Calculated properties

- BaMnO2 (P3121): r²SCAN+U ΔEf -2.46 eV/atom